Calculated properties

With LDA, we obtain for In₄Ga₂PAs₅ [P3m1] (1.5 GPa) an atomic volume of 24.8 A^3/atom.

With PBEsol, we obtain for CuPt-ordered Ga₀.₅In₀.₅As [R3m] (remark: without LO-TO splitting) a highest-frequency Γ mode without LO–TO splitting of 246 1/cm.

Calculations on Sc₆BSnSi [P6̄] with PBEsol yield a calculated density of 4.057 g/cm^3, a mean NN distance of 2.678 angstrom, an a of 7.491 angstrom, a lattice parameter c of 3.600 angstrom and an average distance from the Sc site to its first coordination shell of 2.995 angstrom.

Calculations on lithium nitride hydride (Li₄NH) [I4₁/a] (under biaxial strain of +2% in the (100) plane) with r²SCAN yield a CBM effective mass of 0.51 m0.

With WC, we obtain for a sheet of Hf3S4Se2 (+0.75% biaxial strain in its plane) a calculated bandgap of 1.02 eV.

With PBEsol, we obtain for ordered MgS₀.₂₅Se₀.₇₅ [Pm] a calculated density of 3.018 g/cm^3, a mean NN distance of 2.509 angstrom, an a of 6.688 angstrom, a cell parameter along the b axis of 4.169 angstrom, a lattice parameter c of 7.226 angstrom and a β (conventional cell) of 90.02 degrees.

Calculations on Ge3Si5C4 [Pm] (at 10 GPa) with PBE yield a d_max from Si to its first coordination shell of 2.525 angstrom and a relative change in volume ΔV/V0 of -7.289 %.

Calculations on Ge2SnN4 [Cc] with PBE yield a CBM effective mass of 0.17 m0.

Calculations on Li3Te4TaO12 [P1] (-1.5% biaxial strain in the (001) plane) with PBE yield a calculated bandgap of 3.01 eV.

Calculations on RbNaH₂O₂ [Pm] (under biaxial strain of +3% in the (001) plane) with PBE (remark: without LO-TO splitting) yield a highest-frequency Γ mode without LO–TO splitting of 3734 1/cm.

With r²SCAN, we obtain for CoRu₃Ni₂Si₃ [I4̄m2] a calculated density of 7.584 g/cm^3, a mean NN distance of 2.356 angstrom, an a of 3.871 angstrom, a lattice parameter c of 16.48 angstrom and a mean distance between the ruthenium site and the 4 closest atoms of 2.373 angstrom.

With r²SCAN, we obtain for CaMnO₂ [I4₁/amd] (remark: doubtful) a hole effective mass (harmonic mean over directions) of 1.365 m0.

With LDA (VWN), we obtain for ReNb₃S₄Se₄ [P3m1] a D(E) averaged from about 0.4 eV below to about 0.4 eV above EF of 0.702 states/eV per atom.

With r²SCAN, we obtain for Ag₃In [P3̄m1] (under biaxial strain of -1.2% in the (0001) plane) an out-of-plane strain normal to (0001) of 0.996 %.

Calculations on TaTiC₂ [P4/mmm] with PET-OMAD-S (machine-learned potential) yield a heat of formation of -0.89 eV/atom.

With PET-OMat-S (machine-learned potential), we obtain for Au₃Zn [R3̄m] a bulk modulus K of 118 GPa.

Calculations on HgCd₃S₂Se₂ [P3m1] (+3% (0001) biaxial strain, out-of-plane dimension fixed) with PBE yield an E(ε) − E(0) of 16.47 meV/atom and a half-trace of the in-plane stress tensor (compression negative) of 2.902 GPa.

With PBEsol, we obtain for sodium manganese dioxide (NaMnO₂) [P1̄] (under biaxial strain of -1.2% in the (001) plane) a net magnetic moment μ of 0.00 Bohr magnetons per atom.

With PBEsol, we obtain for Ti₇C₃N₄ [I4mm] (under biaxial strain of +1% in the (001) plane) an atomic volume of 9.7 A^3/atom.

With r²SCAN, we obtain for Li₁₂Mn₄SO₁₁ [Amm2] (remark: not the ground state) a largest single-site spin moment (m_max) of 3.063 Bohr magnetons.

Calculations on In2NSb [R3m] with r²SCAN yield a D(E) averaged from about 0.2 eV below to about 0.2 eV above EF of 0.293 states/eV per atom.

Calculations on RbYCdN2 [P222] (+2.4% biaxial strain in the (100) plane) with PBEsol (remark: doubtful: the gap is so narrow that the bands may be inverted) yield a CBM effective mass of 0.26 m0.

With r²SCAN+D3(BJ), we obtain for β-tetrabromosilane (+1.5% strain applied along the [001] axis) a d_max from Si to its first coordination shell of 2.196 angstrom.

Calculations on ZrBeSi [P6₃/mmc] (-3% (112̄0) biaxial strain, out-of-plane dimension fixed) with PBEsol yield an E(ε) − E(0) of 32.05 meV/atom and a half-trace of the in-plane stress tensor (compression negative) of -12.70 GPa.